Simulation summary

* α-aluminium oxide [R-3c], hafnium–hafnium complex (Hf_Al–Hf_Al), most stable configuration of each charge state: DD-r²SCAN (remark: the spin is unsure; the supercell may bias an open shell's anisotropy; not checked against measurements) dE_f/dε for biaxial strain in the (001) plane, tension positive, q = 0 -573 meV/%, rate of change of the formation energy with uniaxial-stress tensile strain along [100], q = 0, lowest value over orientations -247 meV/%, rate of change of the formation energy with uniaxial-stress tensile strain along [100], q = 0, highest value over orientations -175 meV/%
* quartz (silicon dioxide) [P3221], magnesium–sodium complex (Mg_Si–Na_i), most stable configuration of each charge state: r2SCAN (remark: the supercell may bias an open shell's anisotropy; depends on the cell's size; not checked against measurements) dE_f/dε for biaxial strain in the (001) plane, tension positive, q = 0 -170 meV/%, rate of change of the formation energy with uniaxial-stress tensile strain along [100], q = 0, lowest value over orientations -126 meV/%, rate of change of the formation energy with uniaxial-stress tensile strain along [100], q = 0, highest value over orientations -30 meV/%
* cubic yttrium(III) oxide [Ia-3], nitrogen–silicon complex (N_O–Si_Y), most stable configuration of each charge state: HSE06 (remark: the supercell may bias an open shell's anisotropy; not checked against measurements) lowest (most negative or least positive) strain derivative of the formation energy among defect orientations, (001) biaxial tension, charge state +1, Fermi level at the valence band maximum 74 meV/%, maximum dE_f/dε over defect orientations for biaxial tensile strain in the (001) plane, q = +1, E_F at the VBM 134 meV/%, strain sensitivity of the defect formation energy under [110] uniaxial tensile stress, signed minimum over orientations (q = +1, Fermi level at VBM) 9 meV/%, maximum strain derivative of the defect formation energy over orientations, uniaxial tension along [110], charge state +1, Fermi level at the VBM 69 meV/%
* m-hafnium dioxide, carbon–strontium complex (C_O–Sr_Hf), most stable configuration of each charge state: DD-r²SCAN (remark: the pair may not be bound; the supercell may bias an open shell's anisotropy; not checked against measurements) dE_f/dε_∥ ((001) biaxial strain, tension positive, charge state -3, E_F = E_VBM) -470 meV/%, ∂E_form/∂ε for [100] uniaxial loading with free lateral relaxation, tensile strain positive, charge -3, Fermi energy at the VBM -246 meV/%
* cubic scandium(III) oxide, magnesium–vacancy complex (Mg_Sc–V_O), most stable configuration of each charge state: r2SCAN (remark: the supercell may bias an open shell's anisotropy; not checked against measurements) minimum dE_f/dε over defect orientations for biaxial tensile strain in the (001) plane, charge state 0 12 meV/%, maximum dE_f/dε over defect orientations for biaxial tensile strain in the (001) plane, charge state 0 26 meV/%, rate of change of the formation energy with uniaxial-stress tensile strain along [110], q = 0, lowest value over orientations -9 meV/%, rate of change of the formation energy with uniaxial-stress tensile strain along [110], q = 0, highest value over orientations 23 meV/%
* HfSiO4 [I41/amd], La on Hf's site next to N on O's site, in its lowest form at each charge: DD-r²SCAN (remark: the supercell may bias an open shell's anisotropy; not checked against measurements) dE_f/dε for biaxial strain in the (001) plane, tension positive, q = 0 -446 meV/%, rate of change of the formation energy with uniaxial-stress tensile strain along [100], q = 0, lowest value over orientations -248 meV/%, rate of change of the formation energy with uniaxial-stress tensile strain along [100], q = 0, highest value over orientations -175 meV/%
* monoclinic zirconium oxide, nitrogen–tantalum complex (N_O–Ta_Zr), most stable configuration of each charge state: HSE06 (remark: the supercell may bias an open shell's anisotropy; not checked against measurements) dE_f/dε_∥ ((001) biaxial strain, tension positive, charge state -1, E_F = E_VBM) -4 meV/%, ∂E_form/∂ε for [100] uniaxial loading with free lateral relaxation, tensile strain positive, charge -1, Fermi energy at the VBM -32 meV/%
* magnesia [Fm-3m], nitrogen–nitrogen complex (N_O–N_O), most stable configuration of each charge state: HSE06 (remark: the supercell may bias an open shell's anisotropy; not checked against measurements) lowest (most negative or least positive) strain derivative of the formation energy among defect orientations, (001) biaxial tension, charge state -1, Fermi level at the valence band maximum -110 meV/%, maximum dE_f/dε over defect orientations for biaxial tensile strain in the (001) plane, q = -1, E_F at the VBM -82 meV/%, strain sensitivity of the defect formation energy under [110] uniaxial tensile stress, signed minimum over orientations (q = -1, Fermi level at VBM) -84 meV/%, maximum strain derivative of the defect formation energy over orientations, uniaxial tension along [110], charge state -1, Fermi level at the VBM 6 meV/%
* β-Ga2O3 [C2/m], Si on Ga's site next to Zn on Ga's site, in its lowest form at each charge: r2SCAN (remark: the supercell may bias an open shell's anisotropy; not checked against measurements) dE_f/dε_∥ ((001) biaxial strain, tension positive, charge state +1, E_F = E_VBM) -18 meV/%, ∂E_form/∂ε for [100] uniaxial loading with free lateral relaxation, tensile strain positive, charge +1, Fermi energy at the VBM -24 meV/%
* beta-trisilicon tetranitride [P63/m], boron–magnesium complex (B_Si–Mg_Si), most stable configuration of each charge state: DD-r²SCAN (remark: the supercell may bias an open shell's anisotropy; not checked against measurements) dE_f/dε for biaxial strain in the (001) plane, tension positive, q = 0 -331 meV/%, rate of change of the formation energy with uniaxial-stress tensile strain along [100], q = 0, lowest value over orientations -140 meV/%, rate of change of the formation energy with uniaxial-stress tensile strain along [100], q = 0, highest value over orientations -24 meV/%
* HfZrO4 [Pc], Al on Hf's site next to W on Hf's site, an ordered alloy, in its lowest form at each charge: DD-r²SCAN (remark: the supercell may bias an open shell's anisotropy; not checked against measurements) dE_f/dε for biaxial strain in the (001) plane, tension positive, q = 0 112 meV/%, strain derivative of the defect formation energy under uniaxial tension along [100], charge state 0 -1 meV/%
* zircon-type ZrSiO4, lanthanum–yttrium complex (La_Zr–Y_Zr), most stable configuration of each charge state: HSEsol (remark: the supercell may bias an open shell's anisotropy; not checked against measurements) dE_f/dε for biaxial strain in the (001) plane, tension positive, q = 0 -396 meV/%, rate of change of the formation energy with uniaxial-stress tensile strain along [100], q = 0, lowest value over orientations -189 meV/%, rate of change of the formation energy with uniaxial-stress tensile strain along [100], q = 0, highest value over orientations -185 meV/%
* sinoite (disilicon dinitride oxide), aluminum–aluminum complex (Al_Si–Al_Si), most stable configuration of each charge state: HSE06 (remark: the supercell may bias an open shell's anisotropy; not checked against measurements) dE_f/dε_∥ ((001) biaxial strain, tension positive, charge state -1, E_F = E_VBM) -212 meV/%, ∂E_form/∂ε for [100] uniaxial loading with free lateral relaxation, tensile strain positive, charge -1, Fermi energy at the VBM -117 meV/%
* bixbyite indium sesquioxide [Ia-3], carbon–titanium complex (C_O–Ti_In), most stable configuration of each charge state: r2SCAN (remark: the supercell may bias an open shell's anisotropy; not checked against measurements) lowest (most negative or least positive) strain derivative of the formation energy among defect orientations, (001) biaxial tension, charge state +2, Fermi level at the valence band maximum -67 meV/%, maximum dE_f/dε over defect orientations for biaxial tensile strain in the (001) plane, q = +2, E_F at the VBM 82 meV/%, strain sensitivity of the defect formation energy under [110] uniaxial tensile stress, signed minimum over orientations (q = +2, Fermi level at VBM) -26 meV/%, maximum strain derivative of the defect formation energy over orientations, uniaxial tension along [110], charge state +2, Fermi level at the VBM 38 meV/%
* rhombohedral lanthanum aluminum oxide [R-3c], substitutional manganese impurity at the aluminum site (Mn_Al), most stable configuration of each charge state: DD-r²SCAN (remark: rough, as the host's stress is far from linear; the supercell may bias an open shell's anisotropy; not checked against measurements) dE_f/dε for biaxial strain in the (001) plane, tension positive, q = 0 -131 meV/%, rate of change of the formation energy with uniaxial-stress tensile strain along [100], q = 0, lowest value over orientations -44 meV/%, rate of change of the formation energy with uniaxial-stress tensile strain along [100], q = 0, highest value over orientations -14 meV/%
* hexagonal lanthanum(III) oxide [P-3m1], yttrium–yttrium complex (Y_La–Y_La), most stable configuration of each charge state: DD-r²SCAN (remark: the supercell may bias an open shell's anisotropy; not checked against measurements) dE_f/dε_∥ ((001) biaxial strain, tension positive, charge state -1, E_F = E_VBM) 67 meV/%, strain sensitivity of the defect formation energy under [100] uniaxial tensile stress, signed minimum over orientations (q = -1, Fermi level at VBM) 6 meV/%, maximum strain derivative of the defect formation energy over orientations, uniaxial tension along [100], charge state -1, Fermi level at the VBM 22 meV/%
* rutile GeO2 [P42/mnm], Cr on Ge's site, in its lowest form at each charge: r2SCAN (remark: the supercell may bias an open shell's anisotropy; not checked against measurements) dE_f/dε for biaxial strain in the (001) plane, tension positive, q = 0 13 meV/%, strain derivative of the defect formation energy under uniaxial tension along [100], charge state 0 3 meV/%